We ran LAK on r²SCAN geometries on an O atom (bonded to 2 Ga and 1 Zn; 3.12 Å from the defect) at an O vacancy holding two H (charge +2; as one H on metal and a hydroxyl; the missing O was bonded to 2 In and 1 Ga; nearest metals Ga at 1.8 Å, In at 2.3 Å, In at 2.4 Å, Ga at 3.2 Å and In at 3.4 Å) in a-InGaZnO$_{4}$ (low density, 5.24 g/cc) (remark: such values missed their lab check; a learned potential made the glass) and found that its quadrupole coupling C_Q of ¹⁷O is -4.51 MHz.